{"compound": "MgZnO2 (Pmc21) with 12.5% of the Zn sites occupied by Ga (2.6×10²¹ cm⁻³)", "system": "ordered alloy, periodic array of neutral dopants, at the undoped r2SCAN lattice, no spin-orbit coupling", "method": "r2SCAN meta-GGA", "remark": "not checked against measurements", "shift of the valence band edge on doping (aligned at the host's cores) [eV]": -0.116, "spectral weight kept by the valence band edge [%]": 89, "share of the valence band edge on Ga [%]": 0.2, "shift of the conduction band edge on doping (aligned at the host's cores) [eV]": -0.214, "spectral weight kept by the conduction band edge [%]": 98, "share of the conduction band edge on Ga [%]": 6.8}
{"compound": "I-doped 2H-MoSe2 (P63/mmc) with 2.08% of Se sites substituted (6.7×10²⁰ cm⁻³)", "system": "bulk layered crystal, periodic array of neutral dopants, at the undoped r2SCAN+rVV10 lattice, no spin-orbit coupling", "method": "TASK on r2SCAN+rVV10 geometries", "remark": "not checked against measurements; its carriers are neither clearly free nor bound", "shift of the valence band edge on doping (aligned at the host's cores) [eV]": -0.018, "spectral weight kept by the valence band edge [%]": 99, "share of the valence band edge on I [%]": 0.2, "spin splitting of the valence band edge (minority minus majority) [eV]": 0.031}